At the r2SCAN level, Sc₅WRu₆ in Cmmm (remark: metallic, and in good metals electrons carry most of the heat) shows a K/G of 2.05, a longitudinal elastic wave velocity (vl) of 5.74 km s⁻¹, a transverse sound velocity of 3.12 km s⁻¹, an average speed of sound of 3.48 km s⁻¹, a characteristic Debye temperature Θ of 411 K and a κph,min of 1.1 W/(m K).
At the r2SCAN level, Ag₂Zn₅ in R-3m shows a calculated electronic band gap of 0.00 eV.
At the HSE06 level, LiZnRhF6 in P42nm shows a calculated electronic band gap of 4.32 eV.
According to r2SCAN+rVV10 shifted to the HSE06 gap, NaUO₃Cl in P2₁/m has an absorption threshold for vertical transitions at α = 1 μm⁻¹ of 3.89 eV, a calculated offset of the absorption onset above the band gap of 0.11 eV, an absorption threshold for vertical transitions at α = 10 μm⁻¹ of 4.11 eV, a direct contribution to the absorption coefficient at 589 nm of 0.00 per μm and an ideal PCE at 0.5 μm absorber thickness (direct transitions only) of 0.1 %.
According to r2SCAN, Ba2Pt4Zn3Ga in P-4m2 has a ρ × λ (worst axis) of 40.2 ×10⁻¹⁶ Ω m².
At the r2SCAN+U level, Sr2NiRuO6 in Fm-3m shows a total magnetic moment per atom of 0.40 μ_B/atom.
According to r2SCAN, Rh₅Zn₄Ga in P4/mmm has an unscreened Drude plasma energy of 6.29 eV, a minimum unscreened plasma energy over polarizations of 5.44 eV, a lowest plasmon energy of 16.01 eV, a solar absorptance of an opaque sample of 38 %, a visible light transmission (VLT) through a 10 nm film of 30 % and a width of the hyperbolic frequency range of 0.00 eV.
According to r2SCAN, Rh₇Sb in Fm-3m has a reflectivity at 450 nm of 66 %, a reflectivity at 550 nm of 74 %, a reflectivity at 633 nm of 76 % and a reflectivity at 650 nm of 75 %.
According to r2SCAN, Cs₂HfF₆ in P-3m1 has a shear modulus μ of 12.3 GPa, a Young's modulus (Y) of 31.7 GPa, a lateral contraction ratio ν of 0.29, a density of 5.28 g cm⁻³, a K of 24.6 GPa and a universal elastic anisotropy (AU) of 0.33.
According to r2SCAN, rhombohedral CsPbF₃ has a K/G of 4.79, a longitudinal elastic wave velocity (vl) of 2.66 km s⁻¹, a transverse sound velocity of 1.07 km s⁻¹, an average speed of sound of 1.22 km s⁻¹, a characteristic Debye temperature Θ of 129 K and a κph,min of 0.34 W/(m K).
According to r2SCAN, Rb₂NpZrO₆ in Fm-3m has a formation enthalpy of -2.98 eV/atom.
According to r2SCAN, AgAlS₂ in P3m1 has a principal component of the electric field gradient at the silver site of -10.6 ×10²¹ V/m², an Ag-site field-gradient asymmetry parameter of 0.00, a principal component of the electric field gradient at the aluminum site of 0.174 ×10²¹ V/m², an Al-site field-gradient asymmetry parameter of 0.00, an unsigned quadrupole coupling constant (QCC) of Al of 0.616 MHz and a highest zero-field quadrupole resonance frequency of the Al nuclei of 0.185 MHz.
According to r2SCAN, Pd₇InTe₂ in I4/mmm has a 4d-projected electron count per Pd site in the occupied bands of 9.3, an occupied Pd 4d band center relative to the Fermi level of -2.98 eV, a 5s-projected electron count per In site in the occupied bands of 1.2, an occupied In 5s band center relative to the Fermi level of -6.19 eV, a 5p-projected electron count per In site in the occupied bands of 1.9 and an occupied In 5p band center relative to the Fermi level of -3.87 eV.
At the r2SCAN+rVV10 level, Ra₃PuSe₇ in Imm2 shows a 6d-projected electron count per Pu site in the occupied bands of 2.4, a 5f-projected electron count per Pu site in the occupied bands of 5.1, a Pu 5f-band center vs. VBM (occupied states) of -1.27 eV, a 4p-projected electron count per Se site in the occupied bands of 4.7 and a Se 4p-band center vs. VBM (occupied states) of -1.79 eV.
At the r2SCAN level, K2Zn(NH2)4 in P-1 shows a stiffness coefficient c44 of 6.6 GPa, a stiffness coefficient c55 of 7.6 GPa, a stiffness coefficient c66 of 10.5 GPa, a stiffness coefficient c14 of -1.3 GPa, a stiffness coefficient c15 of -1.5 GPa and a stiffness coefficient c16 of 5.2 GPa.
At the r2SCAN level, Ca₂[B₃O₃(OH)₆](OH)·3H₂O in P-1 shows an energy above the ground-state hull of 2 meV per atom, a cohesion energy of 4.68 eV/atom and a density of 2.25 g cm⁻³.